DFT results

When the reaction RhCp(CO)2* + O* → Rh(CO)2* + cyclo[CH(O)CHCHCHCH]* on Rh(100) is calculated with rev-vdW-DF2 (remark: this method missed its lab check; an adsorbate's ring lies on the surface, and has nearly left its metal; the path's real top is probably higher; only an estimate, as no saddle converged), the ETS − EIS, with the reactants adsorbed separately as the initial state is 1.12 eV.